We ran DFT (PBEsol) on CuAuSn₆ (space group R3̄, #148) and found that its volume is 23.9 A^3/atom. We ran r²SCAN+rVV10 on Fe₆AlSnC₂ (space group Fm3̄m, #225) and found that its DOS near EF (about ±0.2 eV) is 0.701 states/eV per atom, its spin polarization P close to the Fermi level is -44.92 % and its highest spin moment of any atom is 2.057 μB.